Mg3Zr2Ga3 (#47), Cd substituting for Mg (site 1 of 3), 1 in every 12 substituted
functional: MACE-MPA-0 (machine-learned potential)
substitution energy: 0.02 eV

V2Pt2S3Se5 (P1), Sb substituting for V (next to 3 S and 3 Se), 1 in 4
functional: HSE06
remark: doubtful: it includes the strain energy of another functional's geometry
substitution energy: 2.29 eV

LiCu2SbSe4 (#121), Pb substituting for Sb, 1 in every 4 substituted
functional: AM05
remark: doubtful: it includes the strain energy of another functional's geometry
substitution energy: -0.12 eV

CaSc2Pt3 (#123), Co substituting for Pt (14-fold site), 1 in every 12 substituted
functional: LDA
remark: doubtful: it includes the strain energy of another functional's geometry
substitution energy: 1.79 eV

Ca3Al2P4 (#15), Ge substituting for P (6-fold site), 1 in every 16 substituted
functional: PBEsol
substitution energy: 2.32 eV

TiSn4S2Se8 (P3m1), P substituting for S (site 2 of 2), 1 in 6
functional: r2SCAN
remark: doubtful: it includes the strain energy of another functional's geometry
substitution energy: 2.09 eV

Ca3GaO (Pm-3m), Pb substituting for Ga, 1 in 7
functional: HSE06
substitution energy: -1.17 eV

TaWS4 (#160), As substituting for S (site 4 of 4), 1 in every 16 substituted
functional: LDA
remark: doubtful: it includes the strain energy of another functional's geometry
substitution energy: 2.47 eV